Computed values

## cubic CaRa2SeO6 (1 1 0) surface (Fm-3m, #225), 5.9 Å film
DFT-HSE06 results
theoretical energy band gap: 2.87 eV

## cubic Ir2MnHf (1 1 0) surface (Fm-3m, #225), 8.9 Å film
PET-OMat-S (machine-learned potential) results
surface formation energy: 1.80 J m⁻²

## BeGeN2 (Pna21), (010) surface, 11.8 Å film
DFT-HSE06 results
ionisation energy: 6.83 eV

## Sc6Si2C (Fm-3m)
TM results
density of states N(E) averaged over approximately EF ± 0.4 eV: 0.913 states/eV per atom

## Ca3MgGe8O20 (Pm)
SevenNet-0 (machine-learned potential) results
mixing energy relative to CaGe2O5 and MgGe2O5 in the Pbam structure: 3.685 meV per atom

## cubic perovskite strontium metasilicate, Er atom occupying a Sr lattice site, 1 in 8
DFT-r2SCAN results
remark: doubtful
net magnetic moment of the simulation cell (spin only): 2.52 Bohr magnetons
maximum local spin moment: 2.461 Bohr magnetons

## orthorhombic Ag3Au2 (0 1 0) surface (Immm, #71), 4.1 Å film
DFT-r2SCAN results
average nearest-neighbor distance: 2.850 Å
geometric slab thickness excluding atomic radii: 2.390 Å
closest atom–atom distance: 2.841 Å

## rock-salt americium phosphide (1 1 0) surface, 10.0 Å film
HSEsol results
theoretical energy band gap: 0.00 eV

## orthorhombic SnAg2STe2 (1 0 0) surface (Cmc2_1, #36), 13.2 Å film
DFT-r2SCAN results
theoretical energy band gap: 0.59 eV

## rhombohedral Sc8PTe3S3 (R-3m, #166), neutral Sc vacancy (next to 3 S), 30-atom cell
DFT-PBEsol results
density of states N(E) averaged over approximately EF ± 0.4 eV: 0.527 states/eV per atom

## monoclinic CoLaC (P2_1/c, #14)
PET-OMat-S (machine-learned potential) results
minimum optical phonon frequency ω_min at the Γ point (imaginary modes negative): 62.22 cm⁻¹

## MgNbPd6 (P4/mmm)
DFT-HSE06 results
density of states N(E) averaged over approximately EF ± 0.4 eV: 0.267 states/eV per atom